DFT results

1. CeZnSbN (space group P4/nmm): DFT-r2SCAN Sb 5s PDOS per atom integrated over occupied states 1.7, barycentre of the filled part of the Sb 5s band referenced to the valence band edge Ev -9.61 eV, Sb 5p PDOS per atom integrated over occupied states 4.2, barycentre of the filled part of the Sb 5p band referenced to the valence band edge Ev -2.87 eV, N 2p PDOS per atom integrated over occupied states 3.7, barycentre of the filled part of the N 2p band referenced to the valence band edge Ev -2.99 eV
2. hafnium tin selenide (HfSnSe₃) (space group P2₁/m): r2SCAN+rVV10 in-plane me* 0.55 m_0, density of states effective mass for electrons 1.8 m_0, effective density of states in the conduction band at 300 K 5.9e+19 cm^-3, CB1–CB2 separation 0.28 eV, hole effective mass mh* 0.45 m_0, in-plane mh* 0.39 m_0
3. sodium cadmium gallium sulfide (NaCd₂GaS₄) (space group I4̄2m): DFT-r2SCAN shortest Ga–S bond length 2.28 Å, shortest Cd–S bond length 2.55 Å, shortest Na–S bond length 2.72 Å
4. Ni-Ga compound Ni₇Ga (space group P6̄m2): DFT-r2SCAN principal EFG component Vzz at the Ga site 0.43 ×10²¹ V/m², gallium electric field gradient (EFG) asymmetry parameter 0.00, Ga quadrupolar coupling constant CQ (absolute value) 1.76 MHz, highest pure quadrupole resonance frequency of gallium 0.881 MHz
5. Rh5B4 (space group P63/mmc): DFT-r2SCAN CIE 1976 lightness 73, a* value 4, b* 1, C* (CIELAB color) 4
6. potassium beryllium chromium fluoride (KBe₂CrF₈) (space group R3̄): r2SCAN+U spacing between the uppermost valence band and the next one of like spin 0.07 eV, depth of the opposite-spin valence-band top below the VBM 1.12 eV
7. LaPtGaAl2 (space group I4mm): DFT-r2SCAN La 5d PDOS per atom integrated over occupied states 2.1, EF-referenced center of mass of the occupied La 5d partial DOS -2.31 eV, La 4f PDOS per atom integrated over occupied states 0.2, EF-referenced center of mass of the occupied La 4f partial DOS -1.65 eV, Pt 5d PDOS per atom integrated over occupied states 9.0, EF-referenced center of mass of the occupied Pt 5d partial DOS -3.86 eV
8. scandium hafnium sulfide (Sc₂HfS₅) (space group Cmcm): DFT-r2SCAN binding energy per atom relative to free atoms (SOC included) 5.56 eV/atom
9. Ti2Pd2Sn (space group R-3m): DFT-r2SCAN CIE 1976 lightness 79, a* value -2, b* 4, C* (CIELAB color) 4
10. CsNaAl2Br8 (space group R-3): r2SCAN+rVV10 average Bader volume of Cs 38.8 Å^3, average Bader volume of Na 9.8 Å^3, average Bader volume of Al 5.3 Å^3, average Bader volume of Br 40.9 Å^3
11. Sc-Ir-Al compound ScIr₆Al₅ (space group Immm): DFT-r2SCAN shortest Ir–Al bond length 2.59 Å, shortest Sc–Ir bond length 2.66 Å
12. barium rhodium tin germanide (BaRhSnGe₂) (space group I4mm): DFT-r2SCAN theoretical energy gap 0.00 eV